{"compound": "beta-Si₃N₄", "system": "Pd interstitial defect", "method": "DD-RSH-CAM", "remark": "a lower state may be missing; a further charge may be stable; this method missed its lab check", "highest stable charge [e]": 2, "lowest stable charge [e]": -2}
{"compound": "zinc-blende ZnTe", "system": "Ti interstitial defect", "method": "r2SCAN+rVV10 with HSE06 band edges", "remark": "a lower state may be missing; a further charge may be stable", "highest stable charge [e]": 2, "lowest stable charge [e]": 0.00}
{"compound": "diamond cubic Si", "space_group": "No. 227", "system": "N at a substitutional site", "method": "DD-RSH-CAM", "remark": "this method missed its lab check", "highest stable charge [e]": 1, "lowest stable charge [e]": -1}
{"compound": "bixbyite In2O3", "space_group": "Ia-3", "system": "Zr on In's site, on the 24d site with 6 O neighbours at a mean 2.19 Å", "method": "DD-RSH-CAM", "remark": "a further charge may be stable; this method missed its lab check", "highest stable charge [e]": 1, "lowest stable charge [e]": 0.00}
{"compound": "zinc-blende GaSb", "space_group": "No. 216", "system": "Ga-site Mn", "method": "DD-RSH-CAM", "remark": "this method missed its lab check", "highest stable charge [e]": 0.00, "lowest stable charge [e]": -1}
{"compound": "tetragonal TiBaO₃", "system": "Ti-site Mg", "method": "HSE06", "remark": "the perfect host is probably unstable at 0 K", "highest stable charge [e]": 1, "lowest stable charge [e]": -2}
{"compound": "2H-WS₂", "system": "S-site N", "method": "r2SCAN+rVV10 with HSE06 band edges", "remark": "this method missed its lab check", "highest stable charge [e]": 0.00, "lowest stable charge [e]": -1}
{"compound": "zinc-blende CdS", "space_group": "F-43m", "system": "Ge on S's site", "method": "DD-RSH-CAM", "remark": "a further charge may be stable", "highest stable charge [e]": 4, "lowest stable charge [e]": -1}
{"compound": "Al₇ScN₈", "space_group": "No. 8", "system": "Ti interstitial defect, ordered alloy", "method": "r2SCAN with HSE06 band edges", "remark": "a lower state may be missing; a further charge may be stable", "highest stable charge [e]": 4}
{"compound": "rhombohedral YOF", "space_group": "No. 166", "system": "C interstitial defect", "method": "DD-RSH-CAM", "remark": "a further charge may be stable; a lower state may be missing; this method missed its lab check", "highest stable charge [e]": 4, "lowest stable charge [e]": 0.00}
{"compound": "cristobalite-like GeSe2", "space_group": "I-42d", "system": "As on Ge's site", "method": "HSE06", "remark": "this method missed its lab check", "highest stable charge [e]": 1, "lowest stable charge [e]": -1}
{"compound": "zinc-blende GaP", "system": "Ga-site Fe", "method": "r2SCAN with HSE06 band edges", "remark": "this method missed its lab check", "highest stable charge [e]": 0.00, "lowest stable charge [e]": -2}
{"compound": "diamond-cubic Ge", "system": "W at a substitutional site", "method": "DD-RSH-CAM", "remark": "a charge may not be stable; a further charge may be stable; this method missed its lab check", "highest stable charge [e]": 0.00, "lowest stable charge [e]": -1}
{"compound": "CuAu-I AlGaAs₂", "system": "B interstitial defect, ordered alloy", "method": "DD-RSH-CAM", "remark": "a lower state may be missing; a charge may not be stable; a further charge may be stable; this method missed its lab check", "highest stable charge [e]": 3, "lowest stable charge [e]": -2}
{"compound": "wurtzite AlN", "space_group": "P63mc", "system": "Ag on Al's site", "method": "DD-RSH-CAM", "highest stable charge [e]": 4, "lowest stable charge [e]": -2}
{"compound": "normal spinel Al₂MgO₄", "system": "Cu interstitial defect", "method": "DD-RSH-CAM", "remark": "a lower state may be missing; a further charge may be stable; this method missed its lab check", "highest stable charge [e]": 3, "lowest stable charge [e]": -1}